Ag11ScLi2B4 in No. 164 was studied in PBEsol, where its computed electronic band gap equals 0.00 eV.
Within HSE06, Ir2SrO7 in No. 74 is found to have a computed electronic band gap of 0.00 eV.
BiLiSe2 in No. 141 was studied in HSE06 (remark: without spin-orbit coupling), where its computed electronic band gap equals 0.83 eV.
LiAlF4 in P21/c was studied in HSE06, where its computed electronic band gap equals 10.28 eV.